With LDA (VWN), we obtain for HfTaNbAu in I4/mmm, No. 139 an electronic DOS in a window of about ±0.4 eV centered on the Fermi energy of 0.870 states/eV per atom.

Calculations on W3VSi2C6 in P3m1, No. 156 with PBEsol yield an electronic DOS in a window of about ±0.4 eV centered on the Fermi energy of 0.497 states/eV per atom.